Calculated properties

Calculations on a neutral vacancy on the zinc sublattice in tetragonal SZn (I4̄m2, #119) (-1.2% biaxial (001) strain, 32-atom supercell, S-rich conditions) with GGA-PBE yield a ΔE_f of 2.42 eV.
With GGA-PBEsol, we obtain for tetragonal Al₄CoNiRh₂ (P4/mmm, #123) a net spin moment of 0.02 μ_B/atom.
With DFT-LDA, we obtain for an indium atom occupying a silicon lattice site (next to 2 Co, 2 Ni and 6 Si) in orthorhombic CoNi₄Si₁₀ (Immm, #71) (10% In substitution) (remark: doubtful: the average over energy may be far from the value at the Fermi level itself, and can even change the other way) an electronic density of states near the Fermi level (within about 0.4 eV) of 0.257 states/eV per atom.
Calculations on a (100)-oriented surface of monoclinic AlPb (C2/m, #12) (5.3 Å thick film) with EAM (force field) yield a surface energy γ of 0.50 J m-2.
With GGA-PBEsol, we obtain for the (100) surface of MgTaNbO6 (P-421m) (7.1 Å film) a CBM depth below vacuum of 5.14 eV.
With PET-OMat-S (machine-learned potential), we obtain for a (0001)-oriented surface of corundum-type In₂O₃ (4.8 Å thick film) a surface energy γ of 1.08 J m-2.
Calculations on a (110)-oriented surface of c-Si (7.7 Å film with H-terminated surfaces) with DFT-LDA yield a CBM depth below vacuum of 3.77 eV.
With GGA-PBEsol, we obtain for the (110) surface of RuNi (P4/mmm) (9.1 Å film) an electronic density of states near the Fermi level (within about 0.2 eV) of 1.505 states/eV per atom.